First-principles data

crystal; symmetry; theory; bulk elastic modulus [GPa]
HfH2SeS; C2/m; HSE06+D3(BJ); 21
Hf3Zn2Ga; P-3m1; PET-OMat-S (machine-learned potential); 111